Computed values

MoSeTe (space group C2/m) by rev-vdW-DF2 => theoretical bandgap 0.43 eV
Na2FeS2O8 (space group C2/c) by PBE+U => atomic volume 12.8 Å^3/atom
ordered Sn<sub>0.4</sub>Ge<sub>0.3</sub>Si<sub>0.3</sub> (space group Imm2), uniaxial strain ∥ [001]: +1.5% by DFT-r2SCAN => electronic density of states near the Fermi level (within about 0.2 eV) 0.054 states/eV per atom
ordered Ba<sub>0.5</sub>Ca<sub>0.5</sub>TiO<sub>3</sub> (space group Amm2) by DFT-PBEsol => theoretical direct gap E<sub>g</sub>,dir 2.458 eV